Simulation summary

At the r²SCAN level, cubic TiPdAuIn (space group F-43m) shows a unscreened plasma energy of free electrons of 4.31 eV, a lowest plasmon of 11.65 eV, a sunlight absorbed by an opaque piece of 49 %, a daylight through a 10 nm film of 27 % and a mean interband ε2 from 800 to 2500 nm of 27.

At the r²SCAN level, monoclinic Ag5Zn2 (space group C2/c) shows a unscreened plasma energy of free electrons of 7.71 eV, a least unscreened plasma energy over polarisations of 6.63 eV, a lowest plasmon of 7.46 eV, a plasmonic quality −ε1/ε2 at 633 nm of 4.1, a sunlight absorbed by an opaque piece of 13 % and a daylight through a 10 nm film of 40 %.

At the r²SCAN level, cubic NbWMoCr (space group F-43m) shows a unscreened plasma energy of free electrons of 6.53 eV, a lowest plasmon of 11.09 eV, a sunlight absorbed by an opaque piece of 36 %, a daylight through a 10 nm film of 15 % and a mean interband ε2 from 800 to 2500 nm of 40.

According to r²SCAN, monoclinic Zr5TiIr6 (space group C2/m) has a unscreened plasma energy of free electrons of 3.57 eV, a least unscreened plasma energy over polarisations of 2.40 eV, a lowest plasmon of 13.30 eV, a sunlight absorbed by an opaque piece of 45 %, a daylight through a 10 nm film of 19 % and a width of hyperbolic range of 0.00 eV.

At the r2SCAN+U level, Ca2NiO4 (space group I4/mmm) shows a unscreened plasma energy of free electrons of 2.36 eV, a least unscreened plasma energy over polarisations of 1.71 eV, a lowest plasmon of 11.01 eV, a sunlight absorbed by an opaque piece of 68 %, a daylight through a 10 nm film of 65 % and a width of hyperbolic range of 0.00 eV.

According to r²SCAN, rhombohedral Ti3WC4 (space group R-3m) has a unscreened plasma energy of free electrons of 4.35 eV, a lowest plasmon of 12.54 eV, a sunlight absorbed by an opaque piece of 47 %, a daylight through a 10 nm film of 34 %, a width of hyperbolic range of 0.00 eV and a mean interband ε2 from 800 to 2500 nm of 37.

According to r²SCAN, orthorhombic LaGeSi (space group Imma) has a unscreened plasma energy of free electrons of 4.70 eV, a least unscreened plasma energy over polarisations of 4.64 eV, a lowest plasmon of 14.25 eV, a plasmonic quality −ε1/ε2 at 633 nm of 0.30, a sunlight absorbed by an opaque piece of 39 % and a daylight through a 10 nm film of 29 %.

At the r²SCAN level, CaLaAgGa (space group F-43m) shows a unscreened plasma energy of free electrons of 4.16 eV, a lowest plasmon of 11.07 eV, a plasmonic quality −ε1/ε2 at 633 nm of 0.00, a sunlight absorbed by an opaque piece of 43 %, a daylight through a 10 nm film of 22 % and a mean interband ε2 from 800 to 2500 nm of 22.

According to r²SCAN, tetragonal Ni4Rh5 (space group I4/mmm) has a unscreened plasma energy of free electrons of 5.52 eV, a least unscreened plasma energy over polarisations of 5.25 eV, a lowest plasmon of 8.74 eV, a plasmonic quality −ε1/ε2 at 633 nm of 0.80, a sunlight absorbed by an opaque piece of 23 % and a daylight through a 10 nm film of 14 %.

According to r²SCAN, tetragonal Sr2AgZn3Si4 (space group P-4m2) has a unscreened plasma energy of free electrons of 4.52 eV, a least unscreened plasma energy over polarisations of 2.24 eV, a lowest plasmon of 13.76 eV, a sunlight absorbed by an opaque piece of 45 %, a daylight through a 10 nm film of 27 % and a width of hyperbolic range of 0.00 eV.

According to r²SCAN, orthorhombic Zr4GeP2 (space group Cmcm) has a unscreened plasma energy of free electrons of 2.24 eV, a least unscreened plasma energy over polarisations of 1.87 eV, a lowest plasmon of 18.00 eV, a sunlight absorbed by an opaque piece of 46 %, a daylight through a 10 nm film of 32 % and a width of hyperbolic range of 0.00 eV.

According to r2SCAN+rVV10, Sr4AuBi2Sb2 (space group C2/m) has a unscreened plasma energy of free electrons of 1.85 eV, a least unscreened plasma energy over polarisations of 0.37 eV, a lowest plasmon of 10.98 eV, an interband onset of 0.53 eV, a sunlight absorbed by an opaque piece of 59 % and a daylight through a 10 nm film of 26 %.

At the r2SCAN+rVV10 level, monoclinic Au3Sn2Sb2 (space group C2/m) shows a unscreened plasma energy of free electrons of 5.77 eV, a least unscreened plasma energy over polarisations of 4.42 eV, a lowest plasmon of 11.09 eV, a plasmonic quality −ε1/ε2 at 633 nm of 0.51, a sunlight absorbed by an opaque piece of 27 % and a daylight through a 10 nm film of 16 %.

According to r²SCAN, tetragonal PdAgAl2 (space group P4/mmm) has a unscreened plasma energy of free electrons of 7.46 eV, a lowest plasmon of 16.28 eV, a plasmonic quality −ε1/ε2 at 633 nm of 0.03, a sunlight absorbed by an opaque piece of 34 %, a daylight through a 10 nm film of 23 % and a width of hyperbolic range of 0.00 eV.

At the r²SCAN level, La2Pt4AlGe3 (space group P-4m2) shows a unscreened plasma energy of free electrons of 4.24 eV, a least unscreened plasma energy over polarisations of 2.54 eV, a lowest plasmon of 14.97 eV, a plasmonic quality −ε1/ε2 at 633 nm of 0.13, a sunlight absorbed by an opaque piece of 43 % and a daylight through a 10 nm film of 38 %.

At the r²SCAN level, cubic Y3AlN (space group Pm-3m) shows a unscreened plasma energy of free electrons of 3.22 eV, a lowest plasmon of 0.72 eV, an interband onset of 1.06 eV, a width of clear window above plasmon of 0.34 eV, a sunlight absorbed by an opaque piece of 51 % and a daylight through a 10 nm film of 21 %.

At the r²SCAN level, CaAu2Al3 (space group C2/m) shows a unscreened plasma energy of free electrons of 4.59 eV, a least unscreened plasma energy over polarisations of 3.53 eV, a lowest plasmon of 13.59 eV, a plasmonic quality −ε1/ε2 at 633 nm of 0.59, a sunlight absorbed by an opaque piece of 33 % and a daylight through a 10 nm film of 30 %.

According to r²SCAN, cubic Y4Co7Si6 (space group Im-3m) has a unscreened plasma energy of free electrons of 2.34 eV, a lowest plasmon of 17.27 eV, a plasmonic quality −ε1/ε2 at 633 nm of 0.03, a sunlight absorbed by an opaque piece of 47 %, a daylight through a 10 nm film of 23 % and a mean interband ε2 from 800 to 2500 nm of 26.

According to r²SCAN, Cr6GaSi (space group Pm-3) has a unscreened plasma energy of free electrons of 2.67 eV, a lowest plasmon of 20.07 eV, a sunlight absorbed by an opaque piece of 43 %, a daylight through a 10 nm film of 17 % and a mean interband ε2 from 800 to 2500 nm of 37.

According to r²SCAN, Sc2MnPd (space group P4/mmm) has a unscreened plasma energy of free electrons of 5.23 eV, a least unscreened plasma energy over polarisations of 5.01 eV, a lowest plasmon of 12.64 eV, a plasmonic quality −ε1/ε2 at 633 nm of 0.61, a sunlight absorbed by an opaque piece of 42 % and a daylight through a 10 nm film of 46 %.

According to r²SCAN, hexagonal BaPt3In2 (space group P6/mmm) has a unscreened plasma energy of free electrons of 5.17 eV, a least unscreened plasma energy over polarisations of 3.14 eV, a lowest plasmon of 11.14 eV, a plasmonic quality −ε1/ε2 at 633 nm of 0.80, a sunlight absorbed by an opaque piece of 35 % and a daylight through a 10 nm film of 38 %.

At the r²SCAN level, tetragonal ordered BaIn0.5Ga1.5Ge2 (space group P-4m2) shows a unscreened plasma energy of free electrons of 5.42 eV, a least unscreened plasma energy over polarisations of 1.33 eV, a lowest plasmon of 11.99 eV, a sunlight absorbed by an opaque piece of 39 %, a daylight through a 10 nm film of 18 % and a width of hyperbolic range of 0.88 eV.

At the r²SCAN level, tetragonal Ba2AuGa7 (space group P4mm) shows a unscreened plasma energy of free electrons of 4.37 eV, a least unscreened plasma energy over polarisations of 2.91 eV, a lowest plasmon of 11.89 eV, a plasmonic quality −ε1/ε2 at 633 nm of 0.14, a sunlight absorbed by an opaque piece of 38 % and a daylight through a 10 nm film of 22 %.

According to r²SCAN, monoclinic La8AuGa2 (space group C2/m) has a unscreened plasma energy of free electrons of 2.16 eV, a least unscreened plasma energy over polarisations of 1.75 eV, a lowest plasmon of 11.56 eV, a plasmonic quality −ε1/ε2 at 633 nm of 0.38, a sunlight absorbed by an opaque piece of 34 % and a daylight through a 10 nm film of 20 %.